Relaxed structures from a DFT study of the reaction Ga(CH3)3(g) → Ga(CH3)2* + CH3* (dissociative adsorption) at the two atoms of one dimer (bare Si and bare Si) on otherwise Cl-covered Si(001)-2×1

They can include metastable forms, forms that only their symmetry keeps from distorting, and reference structures, such as a clean host or a free molecule. Many lattices were held, and may come from another functional. Learned potentials proposed many of the starting structures, and made any amorphous part.

A slab (3 C, 14 Cl, 1 Ga, 41 H and 112 Si atoms), relaxed in r2SCAN+rVV10 with the first 64 atoms held:
171
Lattice="15.3748 0 0 0 15.3748 0 0 0 27.5" pbc="T T F"
H 1.922 0.789 6
H 5.766 0.789 6
H 9.609 0.789 6
H 13.453 0.789 6
H 1.922 3.055 6
H 5.766 3.055 6
H 9.609 3.055 6
H 13.453 3.055 6
H 1.922 4.633 6
H 5.766 4.633 6
H 9.609 4.633 6
H 13.453 4.633 6
H 1.922 6.899 6
H 5.766 6.899 6
H 9.609 6.899 6
H 13.453 6.899 6
H 1.922 8.476 6
H 5.766 8.476 6
H 9.609 8.476 6
H 13.453 8.476 6
H 1.922 10.742 6
H 5.766 10.742 6
H 9.609 10.742 6
H 13.453 10.742 6
H 1.922 12.32 6
H 5.766 12.32 6
H 9.609 12.32 6
H 13.453 12.32 6
H 1.922 14.586 6
H 5.766 14.586 6
H 9.609 14.586 6
H 13.453 14.586 6
Si 1.922 1.922 6.968
Si 5.766 1.922 6.968
Si 9.609 1.922 6.968
Si 13.453 1.922 6.968
Si 1.922 5.766 6.968
Si 5.766 5.766 6.968
Si 9.609 5.766 6.968
Si 13.453 5.766 6.968
Si 1.922 9.609 6.968
Si 5.766 9.609 6.968
Si 9.609 9.609 6.968
Si 13.453 9.609 6.968
Si 1.922 13.453 6.968
Si 5.766 13.453 6.968
Si 9.609 13.453 6.968
Si 13.453 13.453 6.968
Si 0 1.922 8.327
Si 3.844 1.922 8.327
Si 7.687 1.922 8.327
Si 11.531 1.922 8.327
Si 0 5.766 8.327
Si 3.844 5.766 8.327
Si 7.687 5.766 8.327
Si 11.531 5.766 8.327
Si 0 9.609 8.327
Si 3.844 9.609 8.327
Si 7.687 9.609 8.327
Si 11.531 9.609 8.327
Si 0 13.453 8.327
Si 3.844 13.453 8.327
Si 7.687 13.453 8.327
Si 11.531 13.453 8.327
Si 3.875 0 9.682
Si 7.658 0 9.681
Si 11.564 0 9.681
Si 15.345 0 9.682
Si 3.88 3.845 9.686
Si 7.66 3.843 9.682
Si 11.56 3.844 9.683
Si 15.341 3.843 9.682
Si 3.877 7.688 9.684
Si 7.658 7.687 9.683
Si 11.558 7.688 9.684
Si 15.342 7.687 9.682
Si 3.879 11.53 9.686
Si 7.658 11.532 9.681
Si 11.56 11.532 9.683
Si 15.344 11.53 9.683
Si 9.611 0.004 10.957
Si 1.921 3.838 10.955
Si 9.609 3.852 10.964
Si 1.921 7.685 10.957
Si 9.607 7.69 10.965
Si 1.923 11.528 10.96
Si 9.607 11.531 10.96
Si 1.923 15.371 10.96
Si 5.767 0 11.113
Si 13.456 0.001 11.115
Si 13.45 3.846 11.117
Si 5.775 3.851 11.122
Si 5.769 7.69 11.119
Si 13.451 7.686 11.115
Si 5.773 11.526 11.123
Si 13.452 11.529 11.115
Si 1.922 1.919 12.28
Si 9.612 1.926 12.276
Si 1.918 5.76 12.272
Si 9.605 5.772 12.289
Si 1.922 9.606 12.281
Si 9.595 9.614 12.282
Si 1.924 13.449 12.282
Si 9.612 13.457 12.275
Si 5.769 1.922 12.508
Si 13.453 1.923 12.512
Si 5.789 5.775 12.524
Si 13.435 5.766 12.517
Si 5.787 9.605 12.527
Si 13.439 9.606 12.512
Si 5.771 13.454 12.51
Si 13.458 13.454 12.508
Si 3.755 5.756 13.741
Si 0.094 1.919 13.762
Si 3.754 1.919 13.757
Si 7.784 1.924 13.756
Si 11.438 1.928 13.761
Si 0.085 5.759 13.752
Si 7.802 5.819 13.793
Si 11.42 5.798 13.776
Si 0.085 9.61 13.756
Si 3.758 9.606 13.755
Si 7.798 9.571 13.797
Si 11.418 9.583 13.752
Si 0.096 13.451 13.764
Si 3.756 13.45 13.759
Si 7.786 13.46 13.76
Si 11.444 13.46 13.752
Si 8.387 3.859 14.95
Si 3.124 7.674 14.94
Si 8.416 11.531 14.948
Si 10.831 11.525 14.938
Si 8.408 0.006 14.973
Si 10.826 0.003 14.968
Si 0.715 3.843 14.968
Si 3.132 3.842 14.963
Si 10.81 3.857 14.96
Si 0.715 7.683 14.952
Si 10.819 7.7 15.045
Si 0.717 11.526 14.972
Si 3.137 11.525 14.967
Si 0.718 15.373 14.975
Si 3.137 15.372 14.97
Si 8.391 7.699 15.123
C 11.611 7.753 16.748
H 12.688 7.92 16.651
Cl 3.848 -0.001 16.902
Cl 7.711 0.01 16.911
Cl 11.542 -0.001 16.899
Cl 0.018 3.843 16.907
Cl 3.835 3.837 16.9
Cl 11.515 3.85 16.907
Cl 7.624 3.851 16.874
Cl 3.794 7.619 16.89
Cl 0.068 7.681 16.914
Cl 0.021 11.522 16.911
Cl 3.854 11.519 16.9
Cl 11.535 11.52 16.883
Cl 7.785 11.556 16.917
Cl 0.024 15.372 16.913
H 11.457 6.816 17.285
H 11.198 8.575 17.338
Ga 7.834 7.639 17.503
H 5.907 9.38 17.767
H 9.574 5.781 18.103
C 6.528 8.769 18.418
C 8.963 6.506 18.638
H 5.89 8.135 19.041
H 7.094 9.425 19.088
H 9.617 7.161 19.224
H 8.32 5.97 19.343

A slab (3 C, 14 Cl, 1 Ga, 41 H and 112 Si atoms), relaxed in r2SCAN+rVV10 with the first 64 atoms held:
171
Lattice="15.3748 0 0 0 15.3748 0 0 0 27.5" pbc="T T F"
H 1.922 0.789 6
H 5.766 0.789 6
H 9.609 0.789 6
H 13.453 0.789 6
H 1.922 3.055 6
H 5.766 3.055 6
H 9.609 3.055 6
H 13.453 3.055 6
H 1.922 4.633 6
H 5.766 4.633 6
H 9.609 4.633 6
H 13.453 4.633 6
H 1.922 6.899 6
H 5.766 6.899 6
H 9.609 6.899 6
H 13.453 6.899 6
H 1.922 8.476 6
H 5.766 8.476 6
H 9.609 8.476 6
H 13.453 8.476 6
H 1.922 10.742 6
H 5.766 10.742 6
H 9.609 10.742 6
H 13.453 10.742 6
H 1.922 12.32 6
H 5.766 12.32 6
H 9.609 12.32 6
H 13.453 12.32 6
H 1.922 14.586 6
H 5.766 14.586 6
H 9.609 14.586 6
H 13.453 14.586 6
Si 1.922 1.922 6.968
Si 5.766 1.922 6.968
Si 9.609 1.922 6.968
Si 13.453 1.922 6.968
Si 1.922 5.766 6.968
Si 5.766 5.766 6.968
Si 9.609 5.766 6.968
Si 13.453 5.766 6.968
Si 1.922 9.609 6.968
Si 5.766 9.609 6.968
Si 9.609 9.609 6.968
Si 13.453 9.609 6.968
Si 1.922 13.453 6.968
Si 5.766 13.453 6.968
Si 9.609 13.453 6.968
Si 13.453 13.453 6.968
Si 0 1.922 8.327
Si 3.844 1.922 8.327
Si 7.687 1.922 8.327
Si 11.531 1.922 8.327
Si 0 5.766 8.327
Si 3.844 5.766 8.327
Si 7.687 5.766 8.327
Si 11.531 5.766 8.327
Si 0 9.609 8.327
Si 3.844 9.609 8.327
Si 7.687 9.609 8.327
Si 11.531 9.609 8.327
Si 0 13.453 8.327
Si 3.844 13.453 8.327
Si 7.687 13.453 8.327
Si 11.531 13.453 8.327
Si 3.874 0 9.682
Si 7.656 0 9.681
Si 11.562 0 9.68
Si 15.344 0 9.682
Si 3.878 3.845 9.686
Si 7.657 3.842 9.682
Si 11.559 3.843 9.683
Si 15.343 3.844 9.683
Si 3.877 7.687 9.684
Si 7.658 7.688 9.683
Si 11.557 7.687 9.684
Si 15.341 7.688 9.682
Si 3.879 11.53 9.686
Si 7.659 11.531 9.682
Si 11.559 11.531 9.683
Si 15.341 11.531 9.682
Si 1.922 0.002 10.961
Si 9.61 -0.001 10.957
Si 1.922 3.845 10.959
Si 9.605 3.846 10.961
Si 1.921 7.689 10.957
Si 9.606 7.686 10.965
Si 1.92 11.536 10.955
Si 9.608 11.524 10.963
Si 5.764 0 11.114
Si 13.453 -0.001 11.114
Si 5.771 3.849 11.123
Si 13.45 3.846 11.115
Si 5.768 7.686 11.12
Si 13.45 7.689 11.115
Si 5.774 11.525 11.122
Si 13.449 11.529 11.117
Si 1.922 1.924 12.282
Si 9.609 1.92 12.275
Si 1.92 5.768 12.279
Si 9.593 5.763 12.283
Si 1.917 9.615 12.272
Si 9.605 9.605 12.288
Si 1.921 13.455 12.281
Si 9.609 13.451 12.275
Si 5.766 1.922 12.511
Si 13.454 1.921 12.507
Si 5.786 5.771 12.528
Si 13.437 5.769 12.511
Si 5.788 9.601 12.524
Si 13.435 9.609 12.516
Si 5.765 13.453 12.509
Si 13.45 13.452 12.511
Si 3.753 9.62 13.742
Si 0.092 1.923 13.761
Si 3.751 1.925 13.763
Si 7.782 1.917 13.759
Si 11.44 1.917 13.753
Si 0.083 5.765 13.753
Si 3.756 5.768 13.755
Si 7.796 5.807 13.799
Si 11.417 5.792 13.753
Si 0.084 9.615 13.752
Si 7.802 9.557 13.792
Si 11.42 9.579 13.774
Si 11.434 13.448 13.76
Si 0.09 13.456 13.762
Si 3.751 13.456 13.761
Si 7.781 13.453 13.754
Si 8.411 3.846 14.948
Si 10.826 3.85 14.939
Si 3.122 7.7 14.939
Si 8.385 11.518 14.947
Si 0.713 0.002 14.974
Si 3.131 0.003 14.973
Si 0.709 3.848 14.968
Si 3.129 3.85 14.969
Si 0.713 7.691 14.951
Si 10.821 7.678 15.044
Si 0.71 11.532 14.968
Si 3.128 11.532 14.967
Si 10.808 11.52 14.959
Si 8.403 15.371 14.971
Si 10.821 15.372 14.967
Si 8.393 7.681 15.124
H 12.692 7.456 16.647
C 11.616 7.627 16.745
Cl 0.015 0.006 16.911
Cl 3.834 0.003 16.908
Cl 11.537 -0.001 16.899
Cl 7.772 3.821 16.914
Cl 3.838 3.858 16.905
Cl 11.526 3.854 16.886
Cl 15.373 3.851 16.901
Cl 0.065 7.693 16.914
Cl 3.796 7.753 16.887
Cl 0.01 11.528 16.905
Cl 3.822 11.534 16.908
Cl 7.618 11.527 16.871
Cl 11.514 11.531 16.905
Cl 7.7 15.369 16.907
H 11.201 6.808 17.338
H 11.466 8.566 17.281
Ga 7.838 7.76 17.504
H 5.921 6.01 17.77
H 9.58 9.619 18.096
C 6.531 6.632 18.421
C 8.982 8.885 18.633
H 5.883 7.267 19.033
H 7.098 5.987 19.101
H 9.651 8.223 19.195
H 8.352 9.407 19.358

A slab (3 C, 14 Cl, 1 Ga, 41 H and 112 Si atoms), relaxed in r2SCAN+rVV10 with the first 64 atoms held:
171
Lattice="15.3748 0 0 0 15.3748 0 0 0 27.5" pbc="T T F"
H 1.922 0.789 6
H 5.766 0.789 6
H 9.609 0.789 6
H 13.453 0.789 6
H 1.922 3.055 6
H 5.766 3.055 6
H 9.609 3.055 6
H 13.453 3.055 6
H 1.922 4.633 6
H 5.766 4.633 6
H 9.609 4.633 6
H 13.453 4.633 6
H 1.922 6.899 6
H 5.766 6.899 6
H 9.609 6.899 6
H 13.453 6.899 6
H 1.922 8.476 6
H 5.766 8.476 6
H 9.609 8.476 6
H 13.453 8.476 6
H 1.922 10.742 6
H 5.766 10.742 6
H 9.609 10.742 6
H 13.453 10.742 6
H 1.922 12.32 6
H 5.766 12.32 6
H 9.609 12.32 6
H 13.453 12.32 6
H 1.922 14.586 6
H 5.766 14.586 6
H 9.609 14.586 6
H 13.453 14.586 6
Si 1.922 1.922 6.968
Si 5.766 1.922 6.968
Si 9.609 1.922 6.968
Si 13.453 1.922 6.968
Si 1.922 5.766 6.968
Si 5.766 5.766 6.968
Si 9.609 5.766 6.968
Si 13.453 5.766 6.968
Si 1.922 9.609 6.968
Si 5.766 9.609 6.968
Si 9.609 9.609 6.968
Si 13.453 9.609 6.968
Si 1.922 13.453 6.968
Si 5.766 13.453 6.968
Si 9.609 13.453 6.968
Si 13.453 13.453 6.968
Si 0 1.922 8.327
Si 3.844 1.922 8.327
Si 7.687 1.922 8.327
Si 11.531 1.922 8.327
Si 0 5.766 8.327
Si 3.844 5.766 8.327
Si 7.687 5.766 8.327
Si 11.531 5.766 8.327
Si 0 9.609 8.327
Si 3.844 9.609 8.327
Si 7.687 9.609 8.327
Si 11.531 9.609 8.327
Si 0 13.453 8.327
Si 3.844 13.453 8.327
Si 7.687 13.453 8.327
Si 11.531 13.453 8.327
Si 3.869 -0.001 9.682
Si 7.645 0.001 9.672
Si 11.565 0 9.676
Si 15.346 0 9.682
Si 3.88 3.846 9.686
Si 7.653 3.846 9.681
Si 11.566 3.843 9.675
Si 15.349 3.844 9.681
Si 3.881 7.688 9.689
Si 7.658 7.688 9.692
Si 11.55 7.688 9.692
Si 15.344 7.687 9.685
Si 3.882 11.529 9.687
Si 7.656 11.528 9.682
Si 11.566 11.531 9.676
Si 15.349 11.53 9.682
Si 9.601 0.001 10.929
Si 9.613 3.846 10.944
Si 9.615 11.527 10.948
Si 1.92 -0.001 10.966
Si 1.925 3.841 10.961
Si 1.924 7.687 10.96
Si 9.604 7.689 10.991
Si 1.926 11.532 10.961
Si 5.76 -0.001 11.113
Si 13.455 0.001 11.111
Si 13.454 3.84 11.108
Si 5.77 3.854 11.129
Si 5.771 7.688 11.136
Si 13.446 7.687 11.117
Si 5.772 11.52 11.131
Si 13.455 11.533 11.11
Si 9.599 1.916 12.241
Si 9.597 13.461 12.24
Si 1.92 1.922 12.287
Si 1.924 5.764 12.279
Si 9.578 5.75 12.299
Si 1.926 9.61 12.28
Si 9.582 9.625 12.309
Si 1.92 13.452 12.287
Si 5.758 1.921 12.507
Si 13.451 1.923 12.507
Si 5.787 5.771 12.543
Si 13.454 5.761 12.507
Si 5.793 9.604 12.549
Si 13.457 9.612 12.509
Si 5.763 13.452 12.51
Si 13.455 13.453 12.505
Si 7.784 1.919 13.728
Si 11.417 1.918 13.719
Si 7.788 13.449 13.736
Si 11.419 13.464 13.71
Si 0.087 1.922 13.764
Si 3.749 1.922 13.769
Si 11.448 5.712 13.775
Si 0.092 5.76 13.755
Si 3.75 5.768 13.765
Si 7.795 5.815 13.828
Si 0.095 9.615 13.757
Si 3.754 9.605 13.764
Si 7.802 9.557 13.843
Si 11.456 9.66 13.784
Si 0.089 13.451 13.768
Si 3.751 13.454 13.766
Si 10.508 7.686 14.563
Si 8.398 -0.001 14.946
Si 10.811 0.002 14.941
Si 0.706 0 14.976
Si 3.127 0 14.979
Si 0.71 3.843 14.974
Si 3.126 3.848 14.976
Si 8.353 3.831 14.974
Si 10.793 3.797 14.987
Si 0.69 7.687 14.962
Si 3.108 7.687 14.973
Si 0.72 11.531 14.978
Si 3.136 11.528 14.973
Si 8.375 11.541 14.988
Si 10.813 11.588 14.983
Si 8.289 7.68 15.238
Cl 7.473 3.699 16.83
Cl 11.705 3.681 16.823
Cl 11.763 11.774 16.795
Cl 3.826 -0.001 16.914
Cl 7.697 0.001 16.878
Cl 11.519 0.017 16.87
Cl 15.365 0 16.904
Cl 0.029 3.851 16.914
Cl 3.792 3.857 16.921
Cl 3.783 7.687 16.912
Cl 15.313 7.685 16.879
Cl 0.059 11.519 16.925
Cl 3.825 11.522 16.911
Cl 7.538 11.666 16.865
H 10.92 9.042 17.526
H 9.491 5.22 17.613
H 9.602 10.206 17.776
Ga 8.737 7.716 17.975
H 6.369 8.793 18.12
C 9.995 9.237 18.078
C 9.696 6.023 18.317
H 10.775 6.198 18.333
H 6.265 7.03 18.334
C 6.858 7.919 18.555
H 10.281 9.322 19.135
H 9.399 5.648 19.304
H 6.883 8.049 19.644

A slab (3 C, 14 Cl, 1 Ga, 41 H and 112 Si atoms), relaxed in r2SCAN+rVV10 with the first 64 atoms held:
171
Lattice="15.3748 0 0 0 15.3748 0 0 0 27.5" pbc="T T F"
H 1.922 0.789 6
H 5.766 0.789 6
H 9.609 0.789 6
H 13.453 0.789 6
H 1.922 3.055 6
H 5.766 3.055 6
H 9.609 3.055 6
H 13.453 3.055 6
H 1.922 4.633 6
H 5.766 4.633 6
H 9.609 4.633 6
H 13.453 4.633 6
H 1.922 6.899 6
H 5.766 6.899 6
H 9.609 6.899 6
H 13.453 6.899 6
H 1.922 8.476 6
H 5.766 8.476 6
H 9.609 8.476 6
H 13.453 8.476 6
H 1.922 10.742 6
H 5.766 10.742 6
H 9.609 10.742 6
H 13.453 10.742 6
H 1.922 12.32 6
H 5.766 12.32 6
H 9.609 12.32 6
H 13.453 12.32 6
H 1.922 14.586 6
H 5.766 14.586 6
H 9.609 14.586 6
H 13.453 14.586 6
Si 1.922 1.922 6.968
Si 5.766 1.922 6.968
Si 9.609 1.922 6.968
Si 13.453 1.922 6.968
Si 1.922 5.766 6.968
Si 5.766 5.766 6.968
Si 9.609 5.766 6.968
Si 13.453 5.766 6.968
Si 1.922 9.609 6.968
Si 5.766 9.609 6.968
Si 9.609 9.609 6.968
Si 13.453 9.609 6.968
Si 1.922 13.453 6.968
Si 5.766 13.453 6.968
Si 9.609 13.453 6.968
Si 13.453 13.453 6.968
Si 0 1.922 8.327
Si 3.844 1.922 8.327
Si 7.687 1.922 8.327
Si 11.531 1.922 8.327
Si 0 5.766 8.327
Si 3.844 5.766 8.327
Si 7.687 5.766 8.327
Si 11.531 5.766 8.327
Si 0 9.609 8.327
Si 3.844 9.609 8.327
Si 7.687 9.609 8.327
Si 11.531 9.609 8.327
Si 0 13.453 8.327
Si 3.844 13.453 8.327
Si 7.687 13.453 8.327
Si 11.531 13.453 8.327
Si 3.876 0 9.685
Si 7.66 0 9.686
Si 11.557 0 9.686
Si 15.342 0 9.683
Si 3.874 3.843 9.682
Si 7.659 3.841 9.678
Si 11.563 3.84 9.68
Si 15.336 3.845 9.687
Si 3.875 7.688 9.681
Si 7.666 7.687 9.681
Si 11.566 7.688 9.681
Si 15.339 7.688 9.683
Si 3.874 11.532 9.683
Si 7.659 11.534 9.679
Si 11.56 11.533 9.682
Si 15.335 11.53 9.687
Si 1.921 0.002 10.961
Si 1.92 3.845 10.958
Si 9.611 3.839 10.952
Si 1.921 7.69 10.956
Si 9.617 7.687 10.959
Si 1.919 11.532 10.958
Si 9.608 11.528 10.958
Si 9.607 15.372 10.977
Si 5.768 0 11.119
Si 13.45 -0.001 11.118
Si 5.768 3.843 11.111
Si 13.445 3.856 11.128
Si 5.769 7.688 11.106
Si 13.454 7.688 11.122
Si 5.768 11.531 11.113
Si 13.444 11.518 11.128
Si 1.921 1.925 12.282
Si 9.611 1.927 12.289
Si 1.918 5.769 12.279
Si 9.652 5.756 12.264
Si 1.916 9.61 12.279
Si 9.645 9.611 12.275
Si 9.61 13.442 12.291
Si 1.92 13.453 12.281
Si 5.769 1.925 12.514
Si 13.447 1.924 12.511
Si 5.784 5.768 12.501
Si 13.415 5.776 12.534
Si 5.782 9.607 12.504
Si 13.415 9.598 12.535
Si 13.446 13.449 12.512
Si 5.769 13.451 12.515
Si 3.762 5.763 13.746
Si 7.816 5.785 13.716
Si 3.76 9.617 13.746
Si 7.807 9.58 13.734
Si 0.089 1.926 13.759
Si 3.753 1.923 13.762
Si 7.779 1.925 13.776
Si 11.44 1.932 13.774
Si 0.081 5.771 13.753
Si 11.41 5.884 13.808
Si 11.41 9.49 13.81
Si 0.08 9.608 13.755
Si 7.779 13.443 13.778
Si 11.439 13.437 13.776
Si 0.089 13.452 13.759
Si 3.752 13.456 13.76
Si 8.43 3.873 14.928
Si 10.848 3.894 14.942
Si 3.128 7.69 14.937
Si 8.56 7.678 14.905
Si 8.426 11.497 14.938
Si 10.845 11.477 14.948
Si 0.708 0.002 14.967
Si 3.125 0.002 14.972
Si 0.709 3.852 14.965
Si 3.128 3.851 14.963
Si 0.71 7.689 14.966
Si 0.71 11.528 14.967
Si 3.128 11.531 14.963
Si 8.406 15.372 14.976
Si 10.825 15.372 14.972
Si 10.95 7.687 15.3
H 6.654 7.406 16.613
C 7.724 7.609 16.67
Cl -0.001 0.002 16.903
Cl 3.824 0.005 16.913
Cl 0.009 3.849 16.905
Cl 3.846 3.868 16.906
Cl 11.485 3.886 16.916
Cl 7.724 3.969 16.903
Cl 0.033 7.687 16.916
Cl 3.856 7.706 16.895
Cl 7.718 11.402 16.908
Cl 0.021 11.535 16.911
Cl 3.835 11.527 16.906
Cl 11.484 11.48 16.922
Cl 7.699 15.371 16.918
Cl 11.522 15.367 16.914
H 8.299 6.754 17.074
H 7.969 8.602 17.072
H 5.534 6.397 18.717
H 10.191 8.139 18.794
Ga 7.801 7.468 18.992
H 9.183 9.545 19.15
C 9.365 8.499 19.415
H 6.678 5.328 19.548
C 6.314 6.357 19.478
H 5.91 6.658 20.447
H 9.628 8.43 20.47
